Simulation summary

* cubic Rb-Pt compound Rb<sub>2</sub>Pt (Fm-3m): r²SCAN conduction-band effective mass 0.63 m_0
* monoclinic ordered LiGaSe<sub>0.5</sub>S<sub>1.5</sub> (C2): rev-vdW-DF2 conduction-band effective mass 0.30 m_0
* tetragonal NaZnAsO<sub>4</sub> (I-4): mBJ conduction-band effective mass 0.61 m_0
* monoclinic Cd<sub>3</sub>In<sub>2</sub>GaAs<sub>3</sub>S<sub>3</sub> (Cm): BEEF-vdW (remark: doubtful: the gap is so narrow that the bands may be inverted) conduction-band effective mass 0.03 m_0
* cubic magnesium lutetium oxide MgLu<sub>2</sub>O<sub>4</sub> (Fd-3m): GGA-PBEsol conduction-band effective mass 0.37 m_0
* tetragonal aluminum gallium telluride AlGaTe<sub>5</sub> (I-4): PBEsol+D3(BJ)-ATM conduction-band effective mass 0.18 m_0
* tetragonal ordered CdSi<sub>0.5</sub>Ge<sub>0.5</sub>N<sub>2</sub> (I-4): TASK conduction-band effective mass 0.24 m_0
* tetragonal AcAgOTe (P4/nmm): TM conduction-band effective mass 0.20 m_0
* cubic Ta-Pt-Al compound TaPtAl (F-43m): SCAN conduction-band effective mass 0.17 m_0
* rhombohedral lithium iron titanium oxide LiFeTi<sub>2</sub>O<sub>6</sub> (R3): r2SCAN+rVV10 (remark: not the ground state) conduction-band effective mass 3.36 m_0
* orthorhombic Na<sub>3</sub>BaCa<sub>2</sub>P<sub>2</sub>Sb (Amm2): GGA-PBEsol (remark: doubtful) conduction-band effective mass 0.47 m_0
* monoclinic ordered Na<sub>0.5</sub>Li<sub>0.5</sub>CsS (C2/m): HSE conduction-band effective mass 0.33 m_0
* orthorhombic FrCs<sub>3</sub>Br<sub>4</sub>Cl<sub>4</sub> (Amm2): r²SCAN conduction-band effective mass 1.38 m_0
* Mg2PdO4 (Cmmm): SCAN+rVV10 (remark: doubtful) conduction-band effective mass 0.71 m_0
* monoclinic potassium scandium indium oxide K<sub>2</sub>ScInO<sub>4</sub> (P2/m): r²SCAN conduction-band effective mass 0.39 m_0
* orthorhombic ordered Sn<sub>0.5</sub>Si<sub>0.5</sub>HfO<sub>4</sub> (Cmmm): r²SCAN conduction-band effective mass 0.42 m_0